DFT results

| Crystal | Symmetry | Case | Method | Remark | Result |
|---|---|---|---|---|---|
| Cd3SbCl3 | Pm | - | r2SCAN+D4 | - | volume 32 Å³ per atom |
| Be3HgZn3Te7 | R3m | - | PBEsol | doubtful | mean electron mass 0.12 electron masses |
| LiLa2O3H | Immm | - | r2SCAN | - | mean electron mass 0.67 electron masses |
| orthorhombic Ta<sub>3</sub>FePt | Cmme, No. 67 | - | PBEsol+DMFT | - | largest lasting moment of a d shell in the paramagnet 1.676 μB; largest instantaneous moment of a d shell 2.282 μB |
| rhombohedral rubidium hexafluororuthenate(V) (RbRuF<sub>6</sub>) | R-3m, No. 166 | - | r2SCAN | - | volume 16 Å³ per atom |
| trigonal Pt<sub>7</sub>Ni<sub>2</sub> | P-31m, No. 162 | FM ordering | PBEsol | - | net moment 0.4 μB per atom |
| TaHf7N4 | P3m1 | -0.8% biaxial strain in the (0001) plane | r2SCAN | - | strain normal to the (0001) plane 0.447 % |
| orthorhombic Mn<sub>2</sub>Fe<sub>4</sub>CoNi<sub>5</sub> | Pmm2, No. 25 | +1% uniaxial deformation along [010], cell otherwise fixed | HSE06 | - | calculated band gap 0.0 eV |